Simulation summary

Pb3Cd2SeTe4 (R-3m, No. 166), (11-20)-oriented surface, 6.6 Å slab
functional: DFT (PBEsol)
ionisation energy: 4.6 eV

RbLuS2 (R-3m), neutral S interstitial, 28-atom cell, from the pure elements
functional: r2SCAN meta-GGA
ΔE_f: 1.6 eV

1T-NbS2 (P-3m1), sheet, 2 layers
functional: PBE+D3(BJ)
mean nearest-neighbor separation: 2.471 Å
thickness between the outermost atoms: 8.862 Å
mean interlayer distance: 5.752 Å

face-centered tetragonal indium, (001)-oriented surface, 15.7 Å slab
functional: r2SCAN+D3(BJ)
remark: doubtful: it includes the strain energy of another functional's geometry
surface energy γ: 0.6 J/m2
observed: In (I4/mmm): mean surface energy 0.674 J/m² (high temperature, near melting point)

CrB-type YbSi (Cmcm), (001) surface, 11.5 Å film
functional: DFT (PBEsol)
surface energy γ: 1.0 J/m2

InAlSb2 (I-42d, No. 122), Sn incorporated on the Sb sublattice, 1 out of 16
functional: HSE06 hybrid DFT
remark: doubtful
total spin moment m_s of the cell: 1 μB

Ga3AlN2As2 (P3m1)
functional: DFT (PBE)
cell parameter a: 3.626 Å
c: 12.13 Å

NiAs-type molybdenum mononitride, (10-10)-oriented surface, 10.0 Å slab
functional: DFT (PBE)
remark: doubtful: it includes the strain energy of another functional's geometry
surface energy γ: 1.4 J/m2